- initially bare rutile TiO2(110), after replacing 5.2 O per nm² by S, 1.15 nm² cell: r2SCAN+rVV10 (remark: from a provisional projection; sensitive to the slab's thickness) ⟨ICOHP⟩ of intact Ti–O back bonds, before modification, surface Ti sites taking up 1 added S -4.24 eV, mean ICOHP of remaining titanium–oxygen back bonds after the modification at surface Ti attached to 1 added S -4.51 eV